DFT results

Formula & Symmetry & Case & Functional & Remark & Result \\
\hline
HfN & Fm-3m & free-standing 1.12 nm thick (110) film, 7 atomic layers & r2SCAN & magnetic here, unlike the bulk, perhaps spuriously & g(E$_F$), electronic density of states per atom at the Fermi level 0.318 states/(eV atom) \\
CuAl2 & I4/mcm & free-standing 1.1 nm thick (100) film, 11 atomic layers, both faces Al-terminated and cut 1.09 Å above the next Al layer, with 3.5 H atoms/nm² adsorbed in an ordered layer on the top face & r2SCAN & partly reconstructed from the ideal cut & DOS at E$_F$ per conductor atom 0.343 states/(eV atom) \\
Ta & Im-3m & randomly placed Ga atoms on Ta sites, 12.0 per 100 lattice sites & LDA on PBEsol geometries & - & g(E$_F$), electronic density of states per atom at the Fermi level 0.99 states/(eV atom) \\
NiAl & Pm-3m & randomly placed F atoms on Ni sites, 11.8 per 100 lattice sites, or 24% of the Ni sites & r2SCAN on PBEsol geometries & the lattice partly rebuilt itself on relaxing & g(E$_F$), electronic density of states per atom at the Fermi level 0.31 states/(eV atom) \\
Cu$_2$Al$_3$ & #164 & isolated [0001] nanowire with a diameter of 1.22 nm, made, 40 atoms per repeat, as Al24Cu16 & PBEsol on rescaled r2SCAN geometries & - & g(E$_F$), electronic density of states per atom at the Fermi level 0.455 states/(eV atom) \\
ZrSi2 & Cmcm & free-standing 0.55 nm thick (001) film, 3 atomic layers & PBEsol on rescaled r2SCAN geometries & - & g(E$_F$), electronic density of states per atom at the Fermi level 0.491 states/(eV atom) \\
nickel & #225 & self-supporting film (orientation (110), thickness 1.84 nm), 15 atomic layers & r2SCAN on rescaled PBEsol geometries & - & g(E$_F$), electronic density of states per atom at the Fermi level 1.22 states/(eV atom) \\
Rh & Fm-3m & randomly placed Re atoms on Rh sites, 12.0 per 100 lattice sites & LDA on PBEsol geometries & - & g(E$_F$), electronic density of states per atom at the Fermi level 1.1 states/(eV atom) \\